Computed values

monoclinic PtNiZn3 (C2/c, No. 15), (001)-oriented surface, slab thickness = 4.3 Å
functional: vdW-DF-cx
remark: doubtful: it includes the strain energy of another functional's geometry
surface energy: 1.94 J/m^2

tetragonal Cu2Al (I4_1/amd, No. 141), (001)-oriented surface, slab thickness = 22.2 Å
functional: EAM (force field)
surface energy: 1.37 J/m^2

tetragonal aluminum nitride (AlN) (P4_2/mnm, No. 136), (110)-oriented surface, slab thickness = 5.6 Å
functional: DFT (PBEsol)
surface energy: 2.47 J/m^2

CaZn2Al2 (P4/nmm), (110) surface, 6.2 Å film
functional: DFT (PBEsol)
surface energy: 1.14 J/m^2

orthorhombic MgB2C2 (Pnnm, No. 58), (001)-oriented surface, slab thickness = 9.7 Å
functional: r2SCAN meta-GGA
surface energy: 2.63 J/m^2

Sc6FeSe2 (P-62m), (10-10) surface, 19.0 Å film
functional: r2SCAN meta-GGA
surface energy: 0.66 J/m^2

Mo4BSi (P4/mcc), (101) surface, 5.5 Å film
functional: DFT-LDA
remark: doubtful: it includes the strain energy of another functional's geometry
surface energy: 3.03 J/m^2

tetragonal Ag7Cu3 (P4mm, No. 99), (110)-oriented surface, slab thickness = 6.0 Å
functional: optPBE-vdW
remark: doubtful: it includes the strain energy of another functional's geometry
surface energy: 1.04 J/m^2

tetragonal Pt4Cu (I4/m, No. 87), (100)-oriented surface, slab thickness = 9.1 Å
functional: DFT (PBEsol)
surface energy: 2.58 J/m^2

tetragonal ordered Ga0.8Al0.2P0.8As0.2 (I-4m2, No. 119), (100)-oriented surface, slab thickness = 5.8 Å
functional: HSE06 hybrid DFT
surface energy: 0.89 J/m^2

monoclinic FeCo4Ni8 (C2/m, No. 12), (001)-oriented surface, slab thickness = 10.1 Å
functional: HISS
remark: doubtful: it includes the strain energy of another functional's geometry
surface energy: 1.31 J/m^2

Hg4ZnSe2Te3 (Imm2), (100) surface, 6.6 Å film
functional: PET-MAD-S 1.6 (machine-learned potential)
surface energy: 0.24 J/m^2

trigonal Li3SmBi2 (P-3m1, No. 164), (10-10)-oriented surface, slab thickness = 4.1 Å
functional: PET-OMat-S (machine-learned potential)
surface energy: 0.75 J/m^2

K2NiF4-type strontium orthotitanate, (001)-oriented surface, slab thickness = 18.8 Å
functional: TPSS
remark: doubtful: it includes the strain energy of another functional's geometry
surface energy: 0.61 J/m^2

CoVO4 (C2/m), (001) surface, 11.8 Å film
functional: PBEsol+U
remark: doubtful: it includes the strain energy of another functional's geometry
surface energy: 1.09 J/m^2

rhombohedral Ru2CoNi (R-3m, No. 166), (11-20)-oriented surface, slab thickness = 3.9 Å
functional: r2SCAN meta-GGA
remark: doubtful
surface energy: 2.62 J/m^2

Ba5Mg4In4 (C2/m), (101) surface, 9.4 Å film
functional: r2SCAN meta-GGA
remark: doubtful: the cells may differ in a second way, such as a distortion that only some of them made, so their differences needn't come from the stated change
surface energy: 0.47 J/m^2

Ti2PdSi2 (P4/mbm), (100) surface, 9.3 Å film
functional: optB86b-vdW
remark: doubtful: it includes the strain energy of another functional's geometry
surface energy: 2.33 J/m^2

tetragonal CrPd4 (I4/m, No. 87), (001)-oriented surface, slab thickness = 5.8 Å
functional: MACE-MPA-0 (machine-learned potential)
remark: not the ground state
surface energy: 1.52 J/m^2

tetragonal Hf2TaGe2 (P4/mbm, No. 127), (101)-oriented surface, slab thickness = 9.8 Å
functional: optB86b-vdW
remark: doubtful: it includes the strain energy of another functional's geometry
surface energy: 2.45 J/m^2

orthorhombic MoPt2 (Immm, No. 71), (100)-oriented surface, slab thickness = 9.6 Å
functional: DFT (PBEsol)
surface energy: 2.69 J/m^2

hexagonal ZrCuAl (P-62m, No. 189), (10-10)-oriented surface, slab thickness = 17.0 Å
functional: r2SCAN+D3(BJ)-ATM
surface energy: 2.40 J/m^2

tetragonal HfCoSi (I4/mmm, No. 139), (100)-oriented surface, slab thickness = 5.5 Å
functional: r2SCAN+rVV10
surface energy: 2.88 J/m^2

tetragonal La5Ag4Cu (P4/mmm, No. 123), (101)-oriented surface, slab thickness = 7.2 Å
functional: vdW-DF-cx
remark: doubtful: it includes the strain energy of another functional's geometry
surface energy: 1.25 J/m^2